DFT results

a free-standing (101) film of 5 cation layers cut from tetragonal (P42/nmc) Hf0.5Zr0.5O2, indexed on a 3.6 × 3.6 × 5.2 Å cell, Hf and Zr in alternate planes, bare by one-shot HSE06 on r2SCAN+rVV10 orbitals and geometries (remark: not checked against measurements; the k-mesh can miss a band edge) -> average bulk-based EA of the two surfaces 2.31 eV